Calculated properties

amorphous oxide with a metal composition of In:Ga:Zn = 1:2:1, H atom (neighbours Ga at 1.60 Å (which has 3 O), Ga at 2.20 Å (3 O), In at 2.23 Å (4 O); nearest O at 2.65 and 2.69 Å) at an O vacancy holding one H (charge 0; as H on metal; the missing O was bonded to 1 In, 2 Ga and 1 Zn; nearest metals Ga at 1.7 Å, In at 1.8 Å, Ga at 2.1 Å, Zn at 2.6 Å and Zn at 3.6 Å) by HSE06 on r2SCAN geometries (remark: a learned potential made the glass; this form is never the stable one in HSE06) => integrated s spin density within the atom's PAW sphere 0.029 electrons
the reaction Al(C2H5)* → Al* + C2H5* on Al/Rh-terminated RhAl(110) by harmonic transition-state theory on optB88-vdW//rev-vdW-DF2 (remark: the same calculation in rev-vdW-DF2 missed its lab check on barriers) => lg(k_fwd/s⁻¹) at 200 °C -2.1, lg(k_fwd/s⁻¹) at 300 °C 0.4, lg(k_fwd/s⁻¹) at 400 °C 2.1, 300 °C reverse rate constant per site at unit coverages, log10(k/s⁻¹) 8.6